Al3Ni2 in R-3m, -1% uniaxial strain along [0001]
functional: PBE
length of lattice vector a: 2.784 Å
c-axis lattice parameter: 30.64 Å
ρ: 4.806 g/cm^3
avg. NN distance r$_{NN}$: 2.494 Å
shortest Al–neighbor distance in the first coordination shell: 2.422 Å
largest Al–ligand distance in the first coordination shell: 2.822 Å
lab value: unstrained Al3Ni2 (P-3m1): density = 4.9 g/cm³

AlB$_5$P$_6$ in Amm2, at 3 GPa
functional: PBE+D3(BJ)
largest B–ligand distance in the first coordination shell: 1.933 Å
volume strain ε$_V$: -7.658 %

titanium dioxide in P3$_1$21
functional: revPBE
theoretical E$_g$^dir: 3.564 eV
lab value: TiO2 (anatase, I41/amd): smallest direct gap = 3.5 eV

Cs$_4$BiTaF$_{12}$ in P$\bar{3}$m1
functional: SevenNet-0+D3(BJ) (machine-learned potential)
elastic stiffness constant C$_{44}$: 4.73 GPa